Calculated properties

crystal, symmetry, measured, functional, remark, formation energy [eV per atom]
Ti3Cr2N5, C2/m, -, PBE, doubtful: it includes the strain energy of another functional's geometry, -1.30
H2Cd2O2BrCl, P3m1, -, r²SCAN, doubtful: it includes the strain energy of another functional's geometry, -1.23
tetragonal NaBH4, P4_2/nmc, "NaBH4 (I, Fm-3m): formation enthalpy = -0.3167 eV/atom", r²SCAN, doubtful: it includes the strain energy of another functional's geometry, -0.38
Hf3CoRu2B3, Amm2, -, PBEsol, -, -0.76